Computed values

amorphous SiO$_{2}$ surface at a coverage of 4.1 OH per nm², C atom (in a molecule with no bond to the surface; bonded to 3 H and C) of intact adsorbed EtCOOH, adsorbate coverage of 0.69 per nm² by PBEsol ΔSCF on r2SCAN+rVV10 geometries (remark: not checked against measurements; one small patch, and a learned potential made the glass; the surface is metastable, as it has a lower form) → core-level C 1s binding-energy shift (relative to C bonded to 3 H and C in gaseous EtCOOH) -1.03 eV